DFT results

* Mo(110) (clean surface), MoCl5 adsorbed on a full inhibitor layer of butyl(dimethylamino)dimethylsilane (bound by SiMe2(nBu)(NMe2) → SiC8H20N* + ½ H2; 2.0 per nm²), less one molecule per cell,, surface cell area 1.54 nm²: optB88-vdW//r2SCAN+rVV10 (remark: not checked against measurements) molecular adsorption energy (negative if bound) -6.22 eV
* gas-phase electron-impact dissociative ionization e + PtI₃ → PtI₂⁺ + I + 2e: PBE0-D3(BJ)//ωB97X-D3(BJ) (remark: not checked against measurements; includes a large, rough spin-orbit shift) thermochemical threshold energy at 0 K 10.67 eV
* amorphous InGaZnO4, Zn atom (bonded to 4 O at 1.87 to 2.04 Å), defect-free, quenched sample 7: r²SCAN (remark: such values missed their lab check; a learned potential made the glass) quadrupole coupling C_Q of ⁶⁷Zn -24.2 MHz, field-gradient asymmetry η 0.88
* Al(C₂H₅)₃F adsorbed at the Al-terminated γ-TiAl(110) surface: RPBE//rev-vdW-DF2 (remark: the same calculation in rev-vdW-DF2 missed its lab check) formation energy (against Al(s), CH4(g), HF(g) and H2(g)) 3.22 eV
* Nb, Mo–vacancy pair moving on the Nb sublattice, path: the lowest for long-range travel: RPBE (remark: a rival form or path lies close; an unconfirmed saddle; the same calculation in PBEsol missed its lab check) migration volume (positive if pressure raises the barrier) 0.5 Å³, slope of the migration barrier with tensile biaxial strain in the (110) plane (minimum over orientations) -51 meV/%, slope of the migration barrier with tensile biaxial strain in the (110) plane (maximum over orientations) 46 meV/%, slope of the migration barrier with tensile strain under uniaxial stress along [100] -1 meV/%
* MoSi₂ in #139, vacancy-mediated Ru diffusion, at a Mo lattice site with a paired Mo vacancy, rich limits bounded by the pure elements or by spontaneously forming vacancies, no competing compounds included: PBEsol on r2SCAN geometries (remark: the same calculation in r2SCAN missed its lab check; may not be converged with the cell's size; an upper bound; diffusion in real samples may be far faster) activation energy of diffusion with equilibrium vacancies (Mo-rich) 9.85 eV, activation energy of diffusion with equilibrium vacancies (Si-rich) 8.04 eV
* gaseous N,N'-diisopropylacetamidine (HiPr-amd), C atom (bonded to H, N and 2 C; C-N 1.45 Å, C-C 1.52 to 1.53 Å), isolated, in vacuum: PBEsol ΔSCF on r2SCAN+rVV10 geometries core-level C 1s binding energy (from the vacuum level, calibrated to one measured line) 290.87 eV, core-level C 1s binding-energy shift (relative to C bonded to 4 H in gaseous CH4) 0.03 eV
* benzene adsorbed on bare Cu(111), coverage 1.14 per nm², intact: vdW-DF2 (remark: the same calculation in r2SCAN+rVV10 missed its lab check) adsorption energy (negative if bound) -0.44 eV
* W–H bond cleavage in adsorbed WH on W(110), leaving W* and H*: r2SCAN+rVV10//rev-vdW-DF2 (remark: this method puts whole depositions too far uphill) reaction energy (each species adsorbed separately) -0.36 eV
* the gas-phase ion-pair formation e⁻ + GeH2Cl2 → GeHCl2⁺ + H⁻ + e⁻: PBE0-D3(BJ)//ωB97X-D3(BJ) (remark: not checked against measurements) thermochemical threshold energy at 0 K 10.89 eV
* an isolated pair of neutral Os atoms, lowest electronic state found, relative to the separate atoms: scalar-relativistic PBE0 (remark: not checked against measurements) interaction energy (0.45 Å apart) 7588.4 eV, interaction energy (0.5 Å apart) 5328.3 eV, interaction energy (0.6 Å apart) 2691.5 eV, interaction energy (0.7 Å apart) 1469.4 eV, interaction energy (0.8 Å apart) 837.0 eV, interaction energy (0.9 Å apart) 489.1 eV
* OSG network (SiCOH) of composition Si₃₂C₁₆O₄₈H₃₂ whose bridging units are 25% CH₂, reaction Si-O + H2 → Si-H + H-O of one molecule with one Si-O bond, one representative site, d(Si–O) = 1.63 Å, ∠Si–O–Si = 128°, attacked Si bound to 4 O, leaving O to 2 Si: r2SCAN+rVV10 (remark: barely checked against measurements; the glass is a bond-switching model; probably about 0.2 eV too low, to judge by coupled cluster on molecules) transition-state energy (relative to the free gas and the empty glass) 2.67 eV, activation barrier (from the molecule's lowest state beside the bond) 2.76 eV
* amorphous In-Ga-Zn oxide (In:Ga:Zn = 2:2:1), O atom (bonded to 1 In, 1 Ga and 2 Zn at 1.97 to 2.20 Å), defect-free, quenched sample 4: r²SCAN (remark: such values missed their lab check; a learned potential made the glass) quadrupole coupling C_Q of ¹⁷O 1.78 MHz, field-gradient asymmetry η 0.37
* amorphous indium gallium zinc oxide with an atomic ratio of In:Ga:Zn = 5:1:3, In atom (bonded to 5 O at 2.07 to 2.17 Å), quenched, defect-free, sample ID 1: LAK on r2SCAN geometries (remark: such values missed their lab check, which had only other elements; a learned potential made the glass) quadrupole coupling C_Q of ¹¹⁵In 218 MHz
* solid Nb(acac)(OMe)2Cl2, P21/c phase, molecular solid, 4 formula units in each primitive cell: rev-vdW-DF2 mean Nb-Cl bond length 2.420 Å, mean Nb-O bond length 1.969 Å, shortest intermolecular Cl-H contact 2.74 Å, shortest intermolecular O-H contact 2.47 Å, shortest intermolecular C-H contact 2.94 Å, shortest intermolecular Nb-C contact 4.30 Å
* beta-Ga₂O₃ in #12, Ni replacing Ga, octahedral Ga site, charge -1, 2 unpaired electrons: GGA-PBEsol distance from Ni to O (the nearest O) 1.99 Å, stretching force constant between Ni and O (the nearest O) 4.8 eV/Å², distance from Ni to O (the 2nd to 3rd nearest O) 2.03 Å, stretching force constant between Ni and O (the 2nd to 3rd nearest O) 3.9 eV/Å², distance from Ni to O (the 4th nearest O) 2.04 Å, stretching force constant between Ni and O (the 4th nearest O) 3.3 eV/Å²
* an intermediate of the gas-phase oxidative addition Pt(PF3)3 + H2 → PtH2(PF3)3, singlet, with both the old and the new bonds: PW6B95-D3(BJ)//ωB97X-D3(BJ) (remark: not checked against measurements) enthalpy at 298 K relative to the separated reactants 7.3 kJ/mol
* amorphous indium gallium zinc oxide with an atomic ratio of In:Ga:Zn = 3:1:2, Zn atom (bonded to 4 O at 1.94 to 2.03 Å), quenched, defect-free, sample ID 3: LAK on r2SCAN geometries (remark: such values missed their lab check; a learned potential made the glass) quadrupole coupling C_Q of ⁶⁷Zn 21.3 MHz
* bare anatase TiO₂(001) surface, etch step *TiF + HF(g) → *TiF-F + H (on 1 OH) (HF splitting its H-F bond; once the site has reacted with 1 HF), 1.28 nm² supercell: transition-state theory on r2SCAN+rVV10 (remark: not checked against measurements; a barrierless path may exist; a lower path may exist) log10 of the rate of crossing the barrier in s⁻¹ (from the gas at 1 Torr, per free site, 250 °C) 1.5, log10 of the rate of crossing the barrier in s⁻¹ (from the gas at 1 Torr, per free site, 600 °C) 2.3, log10 of the rate constant of crossing the barrier in s⁻¹ (from the adsorbed state, 25 °C) -1.5, log10 of the rate constant of crossing the barrier in s⁻¹ (from the adsorbed state, 250 °C) 5.0, log10 of the rate constant of crossing the barrier in s⁻¹ (from the adsorbed state, 600 °C) 8.4
* hydroxylated α-cristobalite SiO₂(101) surface with a single-silanol density of 4.9 OH/nm², etch step (*CH2)(*O)2SiF + HCl(g) → (*O)2SiClF + *CH3 (HCl breaking the Si-C back bond; CH2 in place of one of the site's O neighbours), 1.63 nm² supercell: ωB97M-V//r2SCAN+rVV10 (remark: r2SCAN+rVV10 missed its lab check on barriers) activation barrier (from the adsorbed state) 2.48 eV, transition-state energy (relative to the separated reactants) 2.05 eV, reverse barrier 1.83 eV
* C on the Si site at the (011) twin boundary in MnP-type NiSi, with 3.01 solute atoms per square nanometre: r2SCAN + Landauer transport (remark: this method missed its lab check on pure metals' clean boundaries; may not be converged) specific resistance added to the clean boundary's 0.060 fΩ m², specific resistance 1.90 fΩ m², mean electron reflection probability 51.7 %, Landauer conductance per area 0.2720 ×10¹⁵ S/m²
* amorphous HfO₂ with 6.7×10¹⁴ OH/cm², reaction C5H13O3Si* + H2 → C5H14O3Si + H* at a full inhibitor layer of trimethoxy(propyl)silane (bound by Si(nPr)(OMe)3 + H* → SiC5H13O2* + CH4O; 2.5 per nm²), A = 1.19 nm², P = 10 Pa: transition-state theory on optB88-vdW//r2SCAN+rVV10 (remark: r2SCAN+rVV10 missed its lab check on layers' densities and losses; a higher saddle may lie on the way; an approximate top, which may be no true saddle; an unconfirmed saddle; one patch of a glass that a learned potential made; the loss may only thin the layer; the reference surface relaxed to a lower form; the saddle may be that of another motion; with estimated vibrations) log10 of the net rate per site in s⁻¹, ignoring competing reactions (150 °C) -23.4, log10 of the net rate per site in s⁻¹, ignoring competing reactions (250 °C) -16.7, log10 of the net rate per site in s⁻¹, ignoring competing reactions (350 °C) -12.3, log10 of the net rate per site in s⁻¹, ignoring competing reactions (450 °C) -9.4
* bare Ir(111) slab, surface Ir atom (bonded to 9 Ir, and to Br of the adsorbate; level with the adsorbate-free surface's top heavy atom; one of 3 alike) beside adsorbed atomic Br, surface concentration Γ = 0.98 nm⁻²: r2SCAN on r2SCAN+rVV10 geometries Bader charge of Ir (ground state) 0.00 e, Bader charge of Ir (with the core hole, counting its charge) -0.15 e
* Si dangling bond (backed by three O) with added H near the interface of SiO2 on Si(110), z = 4.3 Å into amorphous SiO₂, with z = 0 at interface 2: HSE (remark: one site in one model) net spin moment (charge state 0) 0.00 μB
* MgO, Li replacing Mg, q = -1, without phonon-carrier scattering: r2SCAN + T-matrix and Boltzmann transport (remark: this method missed its lab check on dopants that give free carriers; the defect's scattering is probably a little low) lattice thermal conductivity at 300 K (1e17 defects/cm³) 53.8 W/(m K), lattice thermal conductivity at 300 K (1e18 defects/cm³) 53.7 W/(m K), lattice thermal conductivity at 300 K (1e19 defects/cm³) 53.2 W/(m K), lattice thermal conductivity at 300 K (1e20 defects/cm³) 49.2 W/(m K), lattice thermal conductivity at 300 K (1e21 defects/cm³) 34.3 W/(m K)
* orthorhombic (Pca2_1) ZrO₂(001) ferroelectric capacitor with Pt(111) electrodes at zero bias, monodomain ferroelectric 8 cation layers thick, fcc Pt strained to be commensurate with it, sharp interfaces, zero of polarization at cubic fluorite: RPBE on r2SCAN+rVV10 geometries (remark: the same calculation in r2SCAN+rVV10 missed its lab check; the electrode is strained by up to 5.3%; an electrode reconstructed; includes any change in the interface's bonding) change in the electron barrier on polarization switching (pointing away from the electrode minus toward it) -0.10 eV
* TiSi₂ in #70, random distribution of interstitial oxygen, 11.9 defects per 100 lattice sites: GGA-PBEsol (remark: the interstitials may not be on their most stable site; not fully relaxed) typical distance from O to the nearest O 3.40 Å, typical distance from O to the nearest Ti 2.06 Å, typical distance from O to the nearest Si 1.72 Å, typical distance from Ti to the nearest Ti 3.15 Å, typical distance from Ti to the nearest Si 2.53 Å, typical distance from Si to the nearest Si 2.47 Å
* Si-doped polar orthorhombic (Pca2_1) ZrO₂ with Si on 3.12% of the cation sites and uncompensated vacancies on 3.12% of the O sites, zero pressure, single Zr₃₁SiO₆₂ SQS realization, uniform (no nucleation or domain walls) switching via Pbcm with through-plane O displacement past the cations: r2SCAN+rVV10 (remark: this method missed its lab check; real films switch at far lower fields) intrinsic coercive field from the path's steepest slope (forward) 14.3 MV/cm, intrinsic coercive field from the path's steepest slope (backward) 14.0 MV/cm
* N₂ adsorbed on the (100) face of CoSi terminated by both cobalt and silicon and already bearing 15.4 silicon adatoms per square nanometer, supercell area of 1.17 nm²: RPBE//rev-vdW-DF2 (remark: the same calculation in rev-vdW-DF2 missed its lab check on clean surfaces; it binds differently on the clean surface) change in adsorption energy from the clean surface (positive if weaker) 0.66 eV
* Ga-substituted wurtzite Al₀.₇₅Sc₀.₂₅N (33.3% cation-site substitution), no applied stress, one SQS realization with cell contents Al₂₀Ga₁₆Sc₁₂N₄₈: HSE (remark: this method missed its lab check) computed band gap (counting any defect levels) 4.43 eV
* W(OH)Cl₄* + H* → WCl₄* + H₂O* on Si-terminated tetragonal WSi₂(112): harmonic transition-state theory on rev-vdW-DF2 (remark: this method missed its lab check on barriers; the surface itself rearranges; a lower path, on which other bonds change too, may exist; a much lower path may exist; only an estimate, as no saddle converged; a reactant or product has no intact minimum; further bonds break past the saddle) log10 of the forward rate constant in s⁻¹ (200 °C, per site at unit coverages) -16.5, log10 of the forward rate constant in s⁻¹ (300 °C, per site at unit coverages) -11.3, log10 of the forward rate constant in s⁻¹ (400 °C, per site at unit coverages) -7.7
* gas-phase abstraction Pt(MeCp)(CH3)3 + CH3 → Pt(MeCp)(CH2)(CH3)2 + CH4: PBE0-D3(BJ)//ωB97X-D3(BJ) (remark: the same calculation in ωB97M-V missed its lab check on transition metals' reaction enthalpies) reaction enthalpy at 298 K -24.2 kJ/mol